Simulation summary

[HSE06 fit to orders, Monte Carlo] MoLaO3 (Pnma), transition: Néel: Néel temperature by the fit to orders in HSE06 = 395 K
[r2SCAN+rVV10] NH4ZnF3 (P-4m2), (110) surface: surface energy = 0.58 J/m²
[DFT (r2SCAN)] RaLa4Si3O13 (P63): density = 5.79 g/cm³, energy above competing phases = -12 meV/atom, cohesive energy = 6.76 eV/atom
[DFT (r2SCAN)] CuCo4Nb3Ti2Ge5 (R3m), temperature: 300: lattice thermal conductivity along c at 300 K by the Boltzmann equation in r2SCAN = 13.91 W/(m K)
[phonons alone in r2SCAN, at 300 K] Sc7YO4 (R3m): mean free path of electrons at 300 K in r2SCAN = 4.7 nm
[DFT (r2SCAN)] CoMgB4 (P6/mmm): shear modulus = 115 GPa, Young's modulus = 284 GPa
[r2SCAN+rVV10] zinc-blende beryllium selenide: formation energy = -0.94 eV per atom
[DFT (PBEsol)] Be2Fe3Si3 (P4/mmm), (110) slab, spin-restricted: work function = 4.89 eV
[DFT (r2SCAN)] Ga8Cu2Na (I4/mmm), (105) slab: surface energy = 0.85 J/m²
[DFT (r2SCAN)] In2TlS4 (I-4): formation energy = -0.55 eV per atom
[r2SCAN+rVV10] SrCsAsSe4 (P2_12_12_1): density = 4.56 g/cm³, energy above competing phases = 52 meV/atom, cohesive energy = 3.45 eV/atom
[anisotropic Eliashberg theory in r2SCAN] Sc4As3S (Cmmm): superconducting temperature by anisotropic Eliashberg theory in r2SCAN, with any correction for spin-orbit coupling = 0.0 K
[r2SCAN+rVV10] HgCdAsBr (Pmc21): density-of-states mass of the electrons = 0.23 mₑ, density-of-states mass of the holes = 0.92 mₑ, electrons' least distance to the next band, among the states near their edge = 0.51 eV, electron mass in the lightest direction = 0.16 mₑ, electron mass in the heaviest direction = 0.35 mₑ, distance from the electrons' edge to the other spin's = 0.00 eV
[hybrid DFT (HSE06)] Sn6In6LaTl3Te18 (R32): calculated least direct gap = 0.91 eV
[r2SCAN, Reuss's bound at 300 K] Ni5O4S (P63/mmc): Reuss bulk modulus at 300 K by r2SCAN = 176.8 GPa
[DFT (r2SCAN)] CuCaLiGeS4 (Pc), (010) slab: ionization energy = 5.43 eV
[DFT (r2SCAN)] wurtzite aluminium phosphide (P6_3mc): bulk modulus = 90 GPa; vs experiment: AlP (F-43m): bulk modulus = 95 GPa
[DFT (r2SCAN)] SnBeCu2S4 (I-42m): formation energy = -0.62 eV per atom
[Boltzmann equation in r2SCAN+U] Mn2Ni3Mg6O12 (C2), temperature: 300 (remark: without scattering by spins): mean lattice thermal conductivity in r2SCAN+U at 300 K = 9.68 W/(m K), lattice thermal conductivity in its worst direction at 300 K by the Boltzmann equation in r2SCAN+U = 9.20 W/(m K), ratio of the best direction's lattice thermal conductivity to the worst's at 300 K by the Boltzmann equation in r2SCAN+U = 1.09
[DFT (r2SCAN)] HfSr2O4 (Pbam), (101) slab: surface energy = 0.90 J/m²
[Boltzmann equation in PET-OMat, on a structure that the potential relaxed and DFT didn't] YGdCO2N2 (P3m1), temperature: 300: mean lattice thermal conductivity at 300 K by the Boltzmann equation in a learned potential = 5.52 W/(m K), lattice thermal conductivity in its best direction at 300 K by the Boltzmann equation in a learned potential = 6.30 W/(m K), lattice thermal conductivity in its worst direction at 300 K by the Boltzmann equation in a learned potential = 3.96 W/(m K), ratio of the best direction's lattice thermal conductivity to the worst's at 300 K by the Boltzmann equation in a learned potential = 1.59, mean lattice thermal conductivity with one isotope of each element at 300 K by the Boltzmann equation in a learned potential = 5.55 W/(m K), mean width of the phonons, as a share of their frequency, at 300 K by the Boltzmann equation in a learned potential = 2.55 %
[r2SCAN+rVV10] AgSbTe3 (R-3m): magnetic moment = 0.00 μB per atom
[DFT (r2SCAN)] TiBeB (P63/mmc): shear modulus = 144 GPa, Young's modulus = 343 GPa
[DFT (r2SCAN)] HZO (Cmmm): shear modulus = 103 GPa, Young's modulus = 268 GPa
[hybrid DFT (HSE06)] Os2CaO6 (P-31m): calculated band gap = 2.31 eV
[DFT (r2SCAN)] BiTa7O19 (P-6c2), (10-11) surface: surface energy = 1.22 J/m²
[Boltzmann equation in PET-MAD, on a structure that the potential relaxed and DFT didn't] ZnAl2O4 (Fd-3m), temperature: 300: mean lattice thermal conductivity at 300 K by the Boltzmann equation in a learned potential = 25.83 W/(m K), lattice thermal conductivity in its best direction at 300 K by the Boltzmann equation in a learned potential = 25.83 W/(m K), lattice thermal conductivity in its worst direction at 300 K by the Boltzmann equation in a learned potential = 25.83 W/(m K), ratio of the best direction's lattice thermal conductivity to the worst's at 300 K by the Boltzmann equation in a learned potential = 1.00, mean lattice thermal conductivity with one isotope of each element at 300 K by the Boltzmann equation in a learned potential = 26.61 W/(m K), mean width of the phonons, as a share of their frequency, at 300 K by the Boltzmann equation in a learned potential = 0.85 %; vs experiment: thermal conductivity = 27.3 W/(m K) (ceramic, 97.0% dense, xenon flash)
[DFT (r2SCAN)] SnTi3 (Cmcm), (010) slab: surface energy = 1.49 J/m²
[hybrid DFT (HSE06)] SnPbGe2Te4 (R3m): formation energy = -0.19 eV per atom
[HSE06, intrinsic part, bands filled at 300 K] BaPt3O4 (Pm-3n): spin Hall conductivity in HSE06 = 18 ħ/e S/cm, spin Hall conductivity in HSE06 with the spin along its own flow = 0 ħ/e S/cm
[DFT (r2SCAN)] RuCoN2 (I-42d): magnetic moment = 0.17 μB per atom
[DFT (r2SCAN)] γ-BiBO (P2_1/c): magnetic moment = 0.00 μB per atom